DFT results

tantalum cobalt silicide Ta$_3$Co$_2$Si (space group #227) by r2SCAN => V/N 14.2 Å3/atom
Ti2SnO6 (space group P42/mnm) by HSE06 => calculated minimum vertical gap between the valence and conduction bands 3.32 eV, calculated electronic band gap E$_g$ with SOC included 3.32 eV, calculated density 5.27 g/cm³, energy relative to competing phases 50 meV per atom
barium aluminum tantalate (space group #166) by HSE06 => V/N 13.4 Å3/atom
strontium copper zirconium oxide Sr$_{16}$CuZr$_7$O$_{32}$ (space group #10) by r2SCAN0 => calculated density 5.20 g/cm³, energy relative to competing phases 50 meV per atom
Hg$_5$(SO$_4$)S$_4$ (space group #1) by r2SCAN+rVV10 => formation enthalpy -0.66 eV/atom
intermetallic LiAl$_3$ (space group #194) by PBEsol => calculated density 2.27 g/cm³, energy relative to competing phases 25 meV per atom, density of states at the Fermi level 0.34 per eV per atom
calcium tin telluride CaSn$_2$Te$_3$ (space group #139), neutral missing Ca atom by r2SCAN => net moment change per monovacancy (ΔM$_{vac}$) 0.00 Bohr magnetons
LiZn$_4$AlSi$_6$S$_6$ (space group #36) by r2SCAN+rVV10 => net spin moment 0.00 μB per atom
Pm$_{31}$ZnN$_{31}$S (space group #8) by HSEsol => calculated density 8.02 g/cm³, energy relative to competing phases 27 meV per atom
CuZnGa$_2$Si$_3$BN$_8$ (space group #7) by HSE06 => net spin moment 0.00 μB per atom
Lu$_2$I$_2$Cl (space group #12) by HSE06 => calculated minimum vertical gap between the valence and conduction bands 1.39 eV, calculated electronic band gap E$_g$ with SOC included 0.98 eV
strontium tantalum oxide Sr$_3$Ta$_2$O$_8$ (space group #7) by HSE06 => calculated VBM–CBM gap 5.78 eV